Computed values

Task: estimate the r2SCAN+rVV10//rev-vdW-DF2 result for the OH(a) → H(a) + O(a) dissociation step on the Mo(321) facet (remark: the same calculation in rev-vdW-DF2 missed its lab check).
Answer: activation barrier from the adsorbed reactant 0.89 eV

Task: estimate the rev-vdW-DF2 result for the reaction Ru(CH2CHCHCH2)(CO)2* → Ru(CH2CHCHCH2)(CO)* + CO* on Ru(0001) (remark: this method missed its lab check).
Answer: activation barrier from the adsorbed reactant 0.34 eV

Q: What does r2SCAN+rVV10//rev-vdW-DF2 give for *HCOOH → *COOH + *H on CO*-precovered Rh(111), 6.0 CO* nm⁻² (1.01 nm² cell) (remark: the same calculation in rev-vdW-DF2 missed its lab check on clean surfaces' barriers; the slab's lower magnetic state isn't used)?
A: The activation barrier from the adsorbed reactant is 0.49 eV and the reverse activation barrier from the separately adsorbed products is 1.01 eV.